Simulation summary

## La5GdPtMg2 (Amm2)
PET-OMat-S (machine-learned potential) results
bulk modulus B0: 29 GPa

## Ta2AlC (R3m), (11-20) surface, 4.6 Å thick film
DFT-PBEsol results
γ_surf: 3.01 J/m^2

## Fe4Co (P-3m1), Ni(Fe) defect (site 3 of 4), doped with 12.5% nickel
rMS-RPBEl results
electronic density of states near the Fermi level (within about 0.4 eV): 1.035 states/eV per atom
spin polarization near EF: -67.38 %
net spin magnetization integrated over the cell: 23.01 μ_B
maximum local spin moment: 2.683 μ_B

## Ti2ZnN MAX phase, Hf(Ti) defect, 1-in-16 replacement
BEEF-vdW results
electronic density of states near the Fermi level (within about 0.4 eV): 0.555 states/eV per atom